Simulation summary

| crystal | space group | system | method | remark | result |
|---|---|---|---|---|---|
| rutile titanium(IV) oxide | - | point defect Rh_Ti, charge +1, spin 1, about Cs symmetry, nucleus: Ti with 6 O at 1.82 to 2.16 Å, 3.66 Å from the atom with the most spin, mean of 2 alike | PBEsol on HSE06 geometries | not checked against measurements | quadrupole coupling constant eQV_zz/h for titanium-47 -23.9 MHz |
| bulk GaSb (F-43m) in which 1.56% of the gallium sites are occupied by beryllium (impurity density 2.7×10²⁰ cm⁻³) | - | periodic array of neutral dopants, at the undoped r2SCAN+rVV10 lattice, no spin-orbit coupling | LAK on r2SCAN geometries | the same calculation in HSE06 missed its lab check | calculated host band gap change from the same number of free holes alone (jellium countercharge, no dopant atoms) -0.003 eV; absorption-edge blueshift for the pristine host with as many holes and a uniform compensating background 0.317 eV; m*h,opt of the undoped host at matched carrier density with jellium compensation 0.311 m0; unscreened intraband plasma energy ħω_p of the undoped host cell charged with an equal number of holes in jellium 1.10 eV |
| an As vacancy near the interface of pseudomorphic In0.5Ga0.5P on GaAs(001) | - | 7.7 Å into the GaAs from interface 1, at a site bonded to 4 Ga | hybrid DFT (HSE06) | one site in one model; a metastable level; this method missed its lab check; includes rebonding | Franck–Condon (vertical) charge transition level, 0 → -1, above the GaAs valence band edge 1.11 eV; relaxation energy after the vertical transition from charge 0 to -1 0.50 eV; Franck–Condon (vertical) charge transition level, -1 → 0, above the GaAs valence band edge 0.12 eV; relaxation energy after the vertical transition from charge -1 to 0 0.50 eV; configuration coordinate displacement ΔQ for the 0/-1 transition 11.7 amu^½ Å |
| β-Si₃N₄(0001) surface with 6.0 NH₂/nm² and 6.0 NH/nm² | - | reaction N-Ti(NH2)(NMe2)2* + NH3 → N-Ti(NH2)2(NMe2)* + HNMe2 (co-reactant's ligand exchange; following N-H* + Ti(NMe2)4 → N-Ti(NMe2)3* + HNMe2 and then N-Ti(NMe2)3* + NH3 → N-Ti(NH2)(NMe2)2* + HNMe2; the grafted Ti is bonded to one NH of the surface), 1.50 nm² cell | r2SCAN+rVV10 | this method missed its lab check on barriers | forward barrier from the adsorbed state 0.93 eV; E(TS) − E(separated reactants) 0.57 eV; transition-state energy relative to the adsorbed products 0.35 eV; overall energy barrier including desorption (largest rise from any state to a subsequent one) 0.93 eV |
| HCHO* → CH₂* + O* on Mo(110) precovered with 8.9 Cl/nm² | - | 1.12 nm² cell | r2SCAN+rVV10//rev-vdW-DF2 | not checked against measurements; the layer rearranges into a higher form than its reference, and a lower one may exist | reaction energy with each species adsorbed separately -1.63 eV |
| bare monoclinic HfO2(001) | - | Cl atom (bonded to 2 Hf of the surface) of reacted AlCl3 (split into AlCl2 (on Hf and O) and Cl (on Hf)), coverage 0.95 per nm² | r2SCAN ΔSCF on r2SCAN+rVV10 geometries | not checked against measurements; the surface is metastable, as it has a lower form; other products may be lower | Cl 2p3/2 core-electron binding energy shift (ΔCEBE) relative to Cl bound to Al in an isolated AlCl₃ molecule -1.58 eV; Cl 2p3/2 BE shift, initial-state part (reference: Cl bonded to Al in gas-phase AlCl₃) 0.14 eV; electronic relaxation part of the chlorine 2p3/2 XPS shift, referenced to Cl attached to Al in AlCl₃ vapour -1.72 eV |
| adsorbed CH₃CHCH₃ on θ-CuAl₂(101) with mixed Al/Cu termination | - | - | rev-vdW-DF2 | this method missed its lab check | energy of formation from CH₄(g) and H₂(g) 1.52 eV |
| C | Fd-3m | Ge on C's site next to Mg on C's site, in its lowest form at each charge | hybrid DFT (HSE06) | - | defect relaxation volume in charge state +1 at EF = E_VBM 17.6 Å^3; defect relaxation volume in charge state +1 at EF = E_CBM 18.4 Å^3; lower bound over defect orientations of the formation energy change per unit tensile biaxial strain in the (001) plane, charge +1, Fermi level at VBM -968 meV/%; biaxial strain coefficient of the defect formation energy ((001) plane, tensile positive), highest value over all orientations, charge state +1, Fermi energy at the valence-band edge -878 meV/%; dE_f/dε for uniaxial stress ∥ [110] (ε > 0 in tension, q = +1, EF = E_VBM, min. over orientations) -636 meV/%; max. dE_f/dε over orientations (uniaxial stress ∥ [110], tensile ε > 0, q = +1, EF = E_VBM) -271 meV/% |
| amorphous gallium-zinc oxide (1:5 Ga:Zn) | - | Zn atom (bonded to 4 O; 2.51 Å from the defect) at interstitial H (charge -1; as a hydroxyl; nearest metals Zn at 2.4 Å, Zn at 2.5 Å, Zn at 2.5 Å, Zn at 2.8 Å and Zn at 3.1 Å) | HSE06 on r2SCAN geometries | such values missed their lab check; a learned potential made the glass; it may ionize in a larger cell; metals trap two of the electrons, and in HSE06 such forms are almost never as stable as charge +1 | ⁶⁷Zn quadrupole coupling C_Q (eQV_zz/h) -20.1 MHz |
| S replacing Ti at the N-terminated TiN(111)/C54 TiSi₂(001) coincidence interface | - | one solute atom per 1.38 nm², matched at 7:19 surface cells, rotated by 4.2°, TiN strained by -3.1% and -3.6%, with a the shortest axis and c the longest | DFT (r2SCAN) | this method missed its lab check; an idealized interface, with no sites tried inside the TiN; may depend strongly on the coverage; the host has moments that may be an artifact; the conductor would break within itself first; the fracture surfaces are metastable | Rice-Wang strengthening energy per solute atom (positive = strengthening, negative = embrittling), solute remaining on the TiSi₂ surface -3.74 eV; ΔW_sep (solute on the TiSi₂ fracture surface) -0.44 J m-2 |
| reaction Si₃H₈* → SiH₃SiH₂* + SiH₃* on Si-terminated NiSi₂(111) whose surface already holds 5.2 CH₂CHCH₂ per nm² | - | 1.15 nm² cell | harmonic transition-state theory on rev-vdW-DF2 | this method missed its lab check on clean surfaces' barriers; the surface itself rearranges; the layer rearranges into a higher form than its reference, and a lower one may exist; the layer has a lower arrangement that the search missed; the search may have missed a lower arrangement of the layer; no saddle, and the path may rise further | log10 of the reverse rate constant in s⁻¹ at 300 °C, per site at unit coverages -5.4 |
| the reaction CO2* → CO* + O* on Si-terminated tetragonal MoSi2(112) precovered with 7.3 O per nm² | - | 1.24 nm² cell | rev-vdW-DF2 | this method missed its lab check on clean surfaces' barriers; the layer has a lower arrangement that the search missed; the surface itself rearranges; counts from the reactant's rearranged layer; the top may be too high, as its layer is in a higher form than the reactant's; may include a further rebuilding of the surface; only an estimate, as no saddle converged | transition-state destabilisation relative to the clean surface, both energies referenced to the gas (positive = less stable) 0.32 eV |
| initially bare α-Al2O3(1-102), after replacing 12.3 O per nm² by S | - | 1.22 nm² cell | r2SCAN+rVV10 | a rebuilt layer, which a real surface needn't reach; from a provisional projection | mean S-Al ICOHP for added S bonded to 3 Al -4.84 eV; mean ICOBI per S–Al bond, added S with 3 Al neighbours 0.66 |
| outdiffusion of carbon at the ScSi(010) surface with Sc termination | - | axes c < a < b, 1.7 C atoms/nm², from its most stable site up to 2.15 Å deep to that on the surface | r2SCAN+rVV10 on rescaled rev-vdW-DF2 geometries | not checked against measurements; a host atom moved far off its site; run without spin, though it may be magnetic | overall energy barrier without zero-point correction 1.34 eV |
| Al₀.₂₅Ga₀.₇₅N capped with Si₃N₄ on its polar surfaces | - | N atom (bonded to 4 Si at 1.69 to 1.85 Å; 4.3 Å from the defect's centre; 3.4 Å into the amorphous Si3N4 from the interface at the N face (000-1) of Al0.25Ga0.75N) at an N vacancy (charge +3; 0.8 Å into the Al0.25Ga0.75N from the interface at the N face (000-1) of Al0.25Ga0.75N) in a stack | PBEsol ΔSCF on HSE06 geometries | atoms' shifts narrowly missed their lab check; one small model of the interface; includes this model's interface dipole | N 1s core-level shift relative to the mean binding energy inside defect-free Al₀.₂₅Ga₀.₇₅N 1.71 eV; nitrogen 1s chemical shift excluding final-state screening, referred to the average photoemission line inside the Al₀.₂₅Ga₀.₇₅N without the defect 0.97 eV; final-state contribution to the N 1s binding-energy shift relative to the mean line inside defect-free Al₀.₂₅Ga₀.₇₅N 0.74 eV |
| benzene adsorbed on Si(111), with one H on each top Si atom | - | coverage 0.87 per nm², intact | RPBE-D3//r2SCAN+rVV10 | not checked against measurements | adsorption energy (negative if bound) -0.33 eV |
| zinc-blende carborundum | - | point defect Fe_Si, charge +2, 2 unpaired electrons, no free-carrier scattering, 1e20 defects/cm³ | PBEsol (partly with r2SCAN force constants) + T-matrix and Boltzmann transport | the same calculation in r2SCAN missed its lab check on dopants that give free carriers; the defect's scattering is probably a little low; leaves out scattering by the defect's spin or reorientation; from a small supercell, whose images affect the defect strongly | avg. phonon-defect relaxation rate 1/τ_def (f = 2 THz) 0.23 ns⁻¹; avg. phonon-defect relaxation rate 1/τ_def (f = 3 THz) 1.3 ns⁻¹; avg. phonon-defect relaxation rate 1/τ_def (f = 4 THz) 5.0 ns⁻¹; avg. phonon-defect relaxation rate 1/τ_def (f = 6 THz) 100 ns⁻¹; avg. phonon-defect relaxation rate 1/τ_def (f = 8 THz) 120 ns⁻¹; avg. phonon-defect relaxation rate 1/τ_def (f = 12 THz) 100 ns⁻¹ |
| step in which adsorbed NH₃ and adsorbed F react to give adsorbed NH₂ and adsorbed HF on Pt(111) | - | - | optB88-vdW//rev-vdW-DF2 | the same calculation in rev-vdW-DF2 missed its lab check; a lower minimum lies just before the saddle | activation energy relative to the separately adsorbed reactants 0.53 eV |
| gaseous HfCl3(NCO) | - | name: trichloro(isocyanato)hafnium | binary-encounter-Bethe (BEB) theory on G0W0 levels//ωB97X-D3(BJ) | not checked against measurements | electron-impact TICS at 100 eV 17.6 Å²; electron-impact TICS at 200 eV 14.1 Å²; electron-impact TICS at 500 eV 8.29 Å²; electron-impact TICS at 1000 eV 5.04 Å² |
| wurtzite AlN | P63mc | Si on Al's site next to Y on Al's site, in its lowest form at each charge | DFT (r2SCAN) | not checked against measurements | relaxation volume in charge state 0 10.9 Å^3; biaxial strain coefficient of the formation energy, (001) plane, tensile strain positive, charge state q = 0 -227 meV/%; strain derivative of the defect formation energy for uniaxial stress along [100] (tensile strain positive), charge state 0, minimum over defect orientations -99 meV/%; strain sensitivity of the defect formation energy under [100] uniaxial tensile stress, signed maximum over orientations (q = 0) -52 meV/% |
| gaseous Se(OH)(OtBu) | - | name: (tert-butoxo)(hydroxo)selenium | binary-encounter-Bethe (BEB) theory on Hartree-Fock orbitals with an ωB97M-V threshold | this method missed its lab check | peak value of the total electron ionisation cross-section Q_ion 17.1 Å² |
| clean RuO₂(110) | - | ordered monolayer of the thiol C8H18S (R-SH → RS* + H*, R = octyl, H* on a surface anion), 3.4 molecules per nm², 2 per cell | rev-vdW-DF2 | this kind of calculation missed its lab check; r2SCAN+rVV10's magnetism here may be an artefact; without spin, though the layer may be magnetic | z_max(molecules) − z_max(uncoated surface), excluding H atoms 7.4 Å |
| SiO₂ in a low-density amorphous state | - | reaction Si-O + H2 → Si-H + H-O of one molecule with one Si-O bond, at one 1.62 Å bond picked as typical, with the attacked Si bonded to 4 O, and the leaving O to 2 Si at an angle of 129° to the bond | r2SCAN+rVV10 | not checked against measurements; the glass is a bond-switching model | encounter complex energy relative to the infinitely separated molecule and glass -0.10 eV |
| an O vacancy near the interface of amorphous Al2O3 on ZnO(11-20) | - | 5.3 Å into the amorphous Al2O3 from interface 2, at a site bonded to 3 Al | DFT (r2SCAN) | one site in one model; one charge is only metastable; a nearby site is lower; a lower state of another sort isn't counted; not converged with the cell's size; a lower structure may be missing; the same calculation in HSE06 missed its lab check | E(+2/+1) − EV, with EV of ZnO 3.48 eV; E(+2/0) − EV, with EV of ZnO 2.59 eV |